According to DFT-r2SCAN, TiNbSi2As2 in P4mm has a ratio of absorption cross-section to particle volume for a small sphere suspended in water at wavelengths of 400 to 700 nm of 6.8 μm²/μm³ and a ratio of absorption cross-section to particle volume for a small sphere suspended in water at wavelengths of 700 to 1350 nm of 4.2 μm²/μm³. At the DFT-r2SCAN level, AgGa2Sn in C2/c shows a ratio of absorption cross-section to particle volume for a small sphere suspended in water at wavelengths of 400 to 700 nm of 7.2 μm²/μm³ and a ratio of absorption cross-section to particle volume for a small sphere suspended in water at wavelengths of 700 to 1350 nm of 1.7 μm²/μm³. According to DFT-r2SCAN, Mn3SiC in Cmcm has a ratio of absorption cross-section to particle volume for a small sphere suspended in water at wavelengths of 400 to 700 nm of 15 μm²/μm³ and a ratio of absorption cross-section to particle volume for a small sphere suspended in water at wavelengths of 700 to 1350 nm of 5.0 μm²/μm³. According to DFT-r2SCAN, Al3Ge2IrMg3 in #189 has a ratio of absorption cross-section to particle volume for a small sphere suspended in water at wavelengths of 400 to 700 nm of 11 μm²/μm³ and a ratio of absorption cross-section to particle volume for a small sphere suspended in water at wavelengths of 700 to 1350 nm of 7.4 μm²/μm³. At the DFT-r2SCAN level, CoIrSnZr in #216 shows a ratio of absorption cross-section to particle volume for a small sphere suspended in water at wavelengths of 400 to 700 nm of 6.3 μm²/μm³ and a ratio of absorption cross-section to particle volume for a small sphere suspended in water at wavelengths of 700 to 1350 nm of 0.82 μm²/μm³. At the DFT-r2SCAN level, Cu8Si in #139 shows a ratio of absorption cross-section to particle volume for a small sphere suspended in water at wavelengths of 400 to 700 nm of 26 μm²/μm³ and a ratio of absorption cross-section to particle volume for a small sphere suspended in water at wavelengths of 700 to 1350 nm of 1.5 μm²/μm³. At the DFT-r2SCAN level, MoNb8Ti2 in #12 shows a ratio of absorption cross-section to particle volume for a small sphere suspended in water at wavelengths of 400 to 700 nm of 13 μm²/μm³ and a ratio of absorption cross-section to particle volume for a small sphere suspended in water at wavelengths of 700 to 1350 nm of 3.9 μm²/μm³. According to DFT-r2SCAN, CeN3TaZr in #11 has a ratio of absorption cross-section to particle volume for a small sphere suspended in water at wavelengths of 400 to 700 nm of 19 μm²/μm³ and a ratio of absorption cross-section to particle volume for a small sphere suspended in water at wavelengths of 700 to 1350 nm of 6.5 μm²/μm³. According to r2SCAN+rVV10, TiSe2 in R-3m has a ratio of absorption cross-section to particle volume for a small sphere suspended in water at wavelengths of 400 to 700 nm of 16 μm²/μm³ and a ratio of absorption cross-section to particle volume for a small sphere suspended in water at wavelengths of 700 to 1350 nm of 3.5 μm²/μm³. At the DFT-r2SCAN level, ScY3Zn2 in #123 shows a ratio of absorption cross-section to particle volume for a small sphere suspended in water at wavelengths of 400 to 700 nm of 18 μm²/μm³ and a ratio of absorption cross-section to particle volume for a small sphere suspended in water at wavelengths of 700 to 1350 nm of 7.1 μm²/μm³. At the DFT-r2SCAN level, Al2Au4Y3 in #12 shows a ratio of absorption cross-section to particle volume for a small sphere suspended in water at wavelengths of 400 to 700 nm of 26 μm²/μm³ and a ratio of absorption cross-section to particle volume for a small sphere suspended in water at wavelengths of 700 to 1350 nm of 5.6 μm²/μm³. At the DFT-r2SCAN level, LaNNiZn in #129 shows a ratio of absorption cross-section to particle volume for a small sphere suspended in water at wavelengths of 400 to 700 nm of 23 μm²/μm³ and a ratio of absorption cross-section to particle volume for a small sphere suspended in water at wavelengths of 700 to 1350 nm of 6.5 μm²/μm³. According to DFT-r2SCAN, La6Pd5Pt in #71 has a ratio of absorption cross-section to particle volume for a small sphere suspended in water at wavelengths of 400 to 700 nm of 19 μm²/μm³ and a ratio of absorption cross-section to particle volume for a small sphere suspended in water at wavelengths of 700 to 1350 nm of 10 μm²/μm³. According to DFT-r2SCAN, CaCu2Ga in P63/mmc has a ratio of absorption cross-section to particle volume for a small sphere suspended in water at wavelengths of 400 to 700 nm of 38 μm²/μm³ and a ratio of absorption cross-section to particle volume for a small sphere suspended in water at wavelengths of 700 to 1350 nm of 3.0 μm²/μm³. At the DFT-r2SCAN level, NiSc2 in #227 shows a ratio of absorption cross-section to particle volume for a small sphere suspended in water at wavelengths of 400 to 700 nm of 14 μm²/μm³ and a ratio of absorption cross-section to particle volume for a small sphere suspended in water at wavelengths of 700 to 1350 nm of 5.4 μm²/μm³. According to DFT-r2SCAN, Cu3Ge4NiY2 in #115 has a ratio of absorption cross-section to particle volume for a small sphere suspended in water at wavelengths of 400 to 700 nm of 17 μm²/μm³ and a ratio of absorption cross-section to particle volume for a small sphere suspended in water at wavelengths of 700 to 1350 nm of 6.6 μm²/μm³. According to DFT-r2SCAN, Al7Ba2Cd in #115 has a ratio of absorption cross-section to particle volume for a small sphere suspended in water at wavelengths of 400 to 700 nm of 10 μm²/μm³ and a ratio of absorption cross-section to particle volume for a small sphere suspended in water at wavelengths of 700 to 1350 nm of 4.9 μm²/μm³. According to DFT-r2SCAN, Cu2NiY in #63 has a ratio of absorption cross-section to particle volume for a small sphere suspended in water at wavelengths of 400 to 700 nm of 18 μm²/μm³ and a ratio of absorption cross-section to particle volume for a small sphere suspended in water at wavelengths of 700 to 1350 nm of 5.0 μm²/μm³. According to DFT-r2SCAN, Ca2Pd3 in #71 has a ratio of absorption cross-section to particle volume for a small sphere suspended in water at wavelengths of 400 to 700 nm of 18 μm²/μm³ and a ratio of absorption cross-section to particle volume for a small sphere suspended in water at wavelengths of 700 to 1350 nm of 7.2 μm²/μm³. According to DFT-r2SCAN, Ca3Pd4Si2 in #12 has a ratio of absorption cross-section to particle volume for a small sphere suspended in water at wavelengths of 400 to 700 nm of 31 μm²/μm³ and a ratio of absorption cross-section to particle volume for a small sphere suspended in water at wavelengths of 700 to 1350 nm of 3.8 μm²/μm³. According to DFT-r2SCAN, MgPd6Sn in #123 has a ratio of absorption cross-section to particle volume for a small sphere suspended in water at wavelengths of 400 to 700 nm of 16 μm²/μm³ and a ratio of absorption cross-section to particle volume for a small sphere suspended in water at wavelengths of 700 to 1350 nm of 4.2 μm²/μm³. At the r2SCAN+rVV10 level, AsTe2Zr2 in #166 shows a ratio of absorption cross-section to particle volume for a small sphere suspended in water at wavelengths of 400 to 700 nm of 11 μm²/μm³ and a ratio of absorption cross-section to particle volume for a small sphere suspended in water at wavelengths of 700 to 1350 nm of 8.4 μm²/μm³. At the DFT-r2SCAN level, D019 MoCo3 in P63/mmc shows a ratio of absorption cross-section to particle volume for a small sphere suspended in water at wavelengths of 400 to 700 nm of 6.3 μm²/μm³ and a ratio of absorption cross-section to particle volume for a small sphere suspended in water at wavelengths of 700 to 1350 nm of 2.1 μm²/μm³. At the DFT-r2SCAN level, Sr5Zn3 in #123 shows a ratio of absorption cross-section to particle volume for a small sphere suspended in water at wavelengths of 400 to 700 nm of 49 μm²/μm³ and a ratio of absorption cross-section to particle volume for a small sphere suspended in water at wavelengths of 700 to 1350 nm of 7.2 μm²/μm³.